Simulation summary

a 5-atom In cluster on β-Si3N4(10-10) with 4.5 NH2 and 4.5 NH per nm², unreacted with the surface by r2SCAN+rVV10 (remark: this method missed its lab check; the flat form isn't level) → relative energy of the upright or heaped isomer with respect to the flat-lying isomer -0.43 eV
clean m-HfO2(-111), Cl atom (in CH3Cl2Si; bonded to Si, and to Hf of the surface; one of 2 alike) of reacted SiMeCl3 (split into CH3Cl2Si (on Hf and O) and Cl (on Hf)), θ = 0.76 nm⁻² by r2SCAN ΔSCF on r2SCAN+rVV10 geometries (remark: not checked against measurements; other products may be lower) → core-level Cl 2p3/2 binding-energy shift (relative to Cl bonded to Si in gaseous SiMeCl3) -0.70 eV, initial-state part of the Cl 2p3/2 shift (relative to Cl bonded to Si in gaseous SiMeCl3) 0.63 eV, final-state (screening) part of the Cl 2p3/2 shift (relative to Cl bonded to Si in gaseous SiMeCl3) -1.33 eV
amorphous InGaZnO4 of low density (5.53 g/cm³), O atom (neighbours Ga at 1.90 Å (which has 4 O), Zn at 1.96 Å (5 O), In at 2.07 Å (4 O); 2.66 Å from the defect) at an O vacancy (charge 0; the missing O was bonded to 4 In; nearest metals In at 2.0 Å, In at 2.1 Å, In at 2.5 Å, In at 2.5 Å and Ga at 3.5 Å), 1 eV broadening, energy scale calibrated to ZnO's measured peak by r2SCAN with a full core hole (remark: such values missed their lab check; a learned potential made the glass) → O K-edge onset energy (σ = 0.25 Mb) 531.47 eV, O K-edge XAS centroid (528–548 eV) 538.33 eV, position of the 1st of 3 absorption peaks at the O K edge 534.8 eV, O K-edge XAS peak position (peak 2 of 3) 537.2 eV, O K-edge photoabsorption peak location (no. 3 of 3) 546.4 eV
amorphous SiO2 between TaN(001) electrodes with 4.0 more O per nm², Si atom (bonded to 3 O at 1.65 to 1.70 Å and 1 Si at 2.41 Å; 1.2 Å from the defect's centre; 5.1 Å into the amorphous SiO2 from the electrode's outer plane) at an O vacancy (3.9 Å into the amorphous SiO2 from the electrode's outer plane) in a stack by LAK ΔSCF on r2SCAN geometries (remark: atoms' shifts narrowly missed their lab check; one small model of the interface; the shift's zero is unsure by a few tenths of an eV; the frozen core made Si's shifts 12% too large in test molecules) → Si 2p binding energy minus its average over sites 3 to 5.5 Å from the metal in amorphous SiO2 without the defect -1.18 eV
alpha-Al2O3 [R-3c], N on O's site next to Zr on Al's site, charge 0, atom: N with 3 Al at 1.84 to 1.94 Å and 1 Zr at 1.91 Å, part of the defect by r2SCAN meta-GGA → ground-state Bader charge of N -2.03 e
(101) face of α-cristobalite (SiO2) bearing 4.9 single silanols (≡Si–OH) per square nanometre, reaction O-SiH3* + MeOH → O-SiH2(OMe)* + H2 (co-reactant's ligand exchange; following O-H* + SiH3(NiPr2) → O-SiH3* + HNiPr2; the grafted Si is bonded to one O of the surface), simulation box cross-sectional area: 1.63 nm2 by rev-vdW-DF2//r2SCAN+rVV10 (remark: r2SCAN+rVV10 missed its lab check on barriers; a higher saddle may lie on the way) → E_act (adsorbed reactants → TS) 1.38 eV, energy of the transition state with respect to the infinitely separated reactants 0.61 eV, ΔE‡_rev (adsorbed products → TS) 1.94 eV
gallium nitride (GaN), calcium–manganese complex (Ca_Ga–Mn_Ga), minimum-energy configuration at every charge state by DD-r2SCAN (remark: not checked against measurements) → E(0/+) - E_VBM 1.04 eV, pressure coefficient of the energy separation from the VBM up to the (+1/0) level 4 meV/GPa, d[EC − ε(+1/0)]/dP 33 meV/GPa
alpha-quartz germania, nitrogen–yttrium complex (N_O–Y_Ge), charge +1, spin 1/2, about C1 symmetry, nucleus: Ge with 4 O at 1.70 to 1.84 Å, 2.73 Å from the atom with the most spin by DD-PBE0 on HSE06 geometries (remark: a lower, rearranged state exists; the isotropic part lacks core polarization) → ⁷³Ge isotropic HF parameter a 5.56 MHz, anisotropic ⁷³Ge hyperfine coupling constant b (A∥ = a + 2b) -0.23 MHz
gaseous InH2(NiPr2), name: (diisopropylamido)dihydridoindium by binary-encounter-Bethe (BEB) theory on G0W0 levels//ωB97X-D3(BJ) (remark: not checked against measurements) → electron energy at the peak of the ionisation cross section 73 eV
amorphous Ga-Zn oxide (Ga:Zn = 1:5), Zn atom (bonded to 4 O; 3.85 Å from the defect) at an O vacancy (charge +2; the missing O was bonded to 2 Ga and 1 Zn; nearest metals Ga at 1.9 Å, Zn at 2.2 Å, Zn at 3.3 Å, Zn at 3.5 Å and Zn at 3.5 Å) by r2SCAN meta-GGA (remark: not checked against measurements; a learned potential made the glass; includes a lasting rearrangement of the glass; without the cell's charged background, about 0.2 eV higher per unit of positive charge; with the core hole its sign may differ) → initial-state chemical shift of the Zn 1s binding energy from its mean in the defect-free film 0.42 eV, Zn 1s BE shift (initial state only, same atom, defective minus pristine) 0.50 eV
the aqueous equilibrium [Pb(C3H2O4)(H2O)3] ⇌ [Pb(C3H2O4)(OH)(H2O)2]⁻ + H⁺, ligand, in any protonation state: malonate by ωB97M-V/SMD//B3LYP-D4 with no outer waters and a literature proton hydration energy (remark: this method missed its lab check; the method's mean absolute error on like measurements is 4.1 log units) → −log₁₀ Ka (T = 25 °C) 10.2, standard free energy of reaction (ΔG°_r, 25 °C) 58.1 kJ mol⁻¹
hydroxylated monoclinic ZrO2(001), with 7.5 bridging OH per nm², surface O atom (bonded to H and 2 Zr, and to Hf of the adsorbate; 0.2 Å above the adsorbate-free surface's top heavy atom) beside the adsorbed product of the step O-Hf(C5H5)(NMe2)2* + H2O → O-Hf(C5H5)(NMe2)(OH)* + HNMe2 (earlier: HfCp(NMe2)3 binds at O-H and loses NMe2 as HNMe2), coverage 0.93 per nm² by PBEsol ΔSCF on r2SCAN+rVV10 geometries (remark: its lab check passed, but had no case like this; the product may have lower forms) → BE(O 1s) relative to E_vac of the surface prior to adsorption (single-line experimental calibration) 537.24 eV, O 1s CLS relative to the substrate component 2.10 eV
Ti(0001) with its terrace covered by 7.6 F per nm², etch step *TiF3 + *F → TiF4(g) (the Ti is an adatom, and takes F from the terrace), periodic surface cell, 1.19 nm² in area by r2SCAN+rVV10 (remark: r2SCAN+rVV10's magnetism here may be an artefact) → r(Ti-F) at the TS, bond formed 2.92 angstrom, Ti–F separation at the saddle point (shortest of 3 bonds broken in the reaction) 1.93 angstrom, Ti–F separation at the saddle point (longest of 3 bonds broken in the reaction) 3.85 angstrom, lower bound on the barrier's imaginary frequency along the reaction coordinate at the transition state 91 cm-1
HfZrO4 [Pc], La on Zr's site next to N on O's site, polar orthorhombic phase, Hf and Zr in alternate (001) planes, charge 0, on the O site with 2 Zr at 2.04 to 2.16 Å and 1 Hf at 2.13 Å by r2SCAN meta-GGA → Bader atomic charge at a single Hf site (distance to defect centre: 5.0 Å) 2.65 e
clean Cu(100) surface, one impact of a neutral 50 eV Ar atom, incidence along the surface normal, lateral distance 0.95 Å to one Cu at the top and 1.75 Å to another Cu at the top, slab temperature 0 K, at peak projectile force by r2SCAN molecular dynamics (remark: one trajectory, not a mean) → total force on the impinging particle 72.0 eV/Å, separation between the projectile and its nearest Cu neighbour 1.36 angstrom, projectile depth below the topmost host atom (negative if above) -0.78 angstrom, instantaneous projectile kinetic energy 25.67 eV